Computed values

Task: estimate the r2SCAN result for LuScV3O8 (space group Cm).
Answer: mean distance from Sc to its 6 nearest neighbours 2.149 Å and mean distance from Lu to its 6 nearest neighbours 2.211 Å

Task: estimate the r2SCAN result for ScGaSi2O7 (space group C2).
Answer: mean distance from Sc to its 6 nearest neighbours 2.143 Å and mean distance from Ga to its 6 nearest neighbours 2.004 Å

Q: What does r2SCAN give for In4Ga2ScAlO12 (space group No. 1)?
A: The mean distance from Sc to its 6 nearest neighbours is 2.139 Å.